Calculations on ReWS₂Te₂ (P6̄m2, no. 187) with PBE+D3(BJ) yield an average DOS within approximately ±0.2 eV of the Fermi level of 0.403 states/eV per atom.